Simulation summary

Ni7LiCu4 intermetallic (No. 25) | rVV10 | magnetization M 0.2 μB/atom